First-principles data

GdNi2Ge2 in I4/mmm was studied in DFT (PBE), where its density of states within about 0.2 eV of the Fermi level equals 0.743 states/eV per atom, its spin polarisation near the Fermi level equals -15.92 % and its largest spin moment on one atom equals 6.988 μB.